Calculated properties

monoclinic BiICl4 [C2/c], (110)-oriented surface
functional: r²SCAN+D4
surface energy γ: 0.10 J/m²

orthorhombic NbO5As [Pnma]
functional: r2SCAN
bulk modulus B: 50 GPa

orthorhombic potassium bismuth selenide (K3BiSe4) [Pnma]
functional: r2SCAN
bulk modulus B: 15 GPa

orthorhombic iridium sulfide (IrS2) [Pnma]
functional: r²SCAN+rVV10
calculated bandgap energy: 0.00 eV
measured: IrS2 (orthorhombic, Pnma): optical gap 0.9 eV (polycrystal, p-type)

monoclinic Co8IO31FS7 [Cm]
functional: r²SCAN+U
bulk modulus B: 77 GPa

tetragonal Fe6CoAu2 intermetallic [P4/nmm]
functional: r2SCAN
cell volume per atom: 13.0 Å^3/atom

rhombohedral Cr18Si5O33(CH3)5(BO3) [R3]
functional: r²SCAN+U+rVV10
E_form: -1.90 eV per atom

hexagonal tantalum sulfide (Ta2S3) [P-62m]
functional: r2SCAN
net spin moment: 0.00 μB/atom

orthorhombic GaCuLi2Cs2Se4 [C222], (010)-oriented surface
functional: r2SCAN
surface energy γ: 0.27 J/m²

YTeF [P-6m2]
functional: r²SCAN+rVV10
cell volume per atom: 20.9 Å^3/atom

monoclinic lutetium scandium aluminum oxide (Lu6Sc5AlO18) [Cm], (010)-oriented surface
functional: r2SCAN
surface energy γ: 1.37 J/m²

monoclinic HgNa2SiO4 [Pc]
functional: HSE06
calculated bandgap energy: 3.11 eV